DFT results

tetragonal Mg7ZnNi16O32 (I-42m); r2SCAN+U; incompressibility 170 GPa
CaLaAlO4 (I4mm); r2SCAN+rVV10; incompressibility 173 GPa
hexagonal Ca6MnN5 (P6_3/mcm); r²SCAN; incompressibility 84 GPa
orthorhombic CaV3O6 (Immm); r²SCAN; incompressibility 170 GPa
Li3La4Bi8 (P-4m2); r2SCAN+rVV10; incompressibility 48 GPa
hexagonal DyCdIn (P-62m); r²SCAN; incompressibility 68 GPa
Tb4PdZn3 (P4/mmm); r²SCAN; incompressibility 72 GPa
rhombohedral Gd15Bi16ScO48 (R3); r²SCAN; incompressibility 77 GPa
TiMo2AlC2 MAX phase; GGA-PBEsol; incompressibility 234 GPa
NaCl-type ScO; r²SCAN; incompressibility 193 GPa
triclinic LaCuW2O8 (P-1); r²SCAN; incompressibility 94 GPa
tetragonal GdAu2 (I4/mmm); r²SCAN; incompressibility 102 GPa
rhombohedral Ga3AlO6 (R-3); r²SCAN; incompressibility 240 GPa
δ-LiV2O5 (Cmcm); r²SCAN; incompressibility 78 GPa
tetragonal TiRh4Be3 (P4/mmm); r²SCAN; incompressibility 223 GPa
cubic Sc2V2O7 (Fd-3m); r2SCAN+U; incompressibility 223 GPa